{"formula": "thermal ALD of HfSi on Si-terminated HfSi(210) (axes b < c < a) from Hf(CH3O)(MeCp)2(CH3), then SiH2Cl2", "case": "doses: 10 Pa for 2 s then 100 Pa for 10 s, with 5 s purges", "xc": "a mean-field microkinetic model on optB88-vdW//rev-vdW-DF2 (worse than guessing on published processes)", "remark": "this model missed its lab check; the model has no sink for the precursor's carbon, so any that stays limits growth; no growth of HfSi, with solid SiC favoured; that may be false, as this functional puts deposition too far uphill", "net per-cycle Hf growth at 400 °C [atoms/nm²]": 0.00, "net per-cycle Si growth at 400 °C [atoms/nm²]": 0.00}